First-principles data

[PET-OMAD-S (machine-learned potential)] AuCuSn2 in C2/m, [001] axis strained by -3%, remaining dimensions unchanged: total energy per atom referenced to zero strain = 9.527 meV per atom, uniaxial tensile stress (negative in compression) = -5.337 GPa
[PET-OMAD-S (machine-learned potential)] RuW2NbO8 in Cmmm, +3% strain applied along the [001] axis: total energy per atom referenced to zero strain = 7.631 meV per atom, uniaxial tensile stress (negative in compression) = 7.012 GPa